| Formula | Space group | Case | Method | Magnetic moment of Nb in the lowest-energy state [Bohr magnetons] |
|---|---|---|---|---|
| AlRh | Pm3̄m | niobium diffusion by exchange with a vacancy, substitutional on the Rh site, paired with V_Rh | RPBE on r²SCAN geometries | 0 |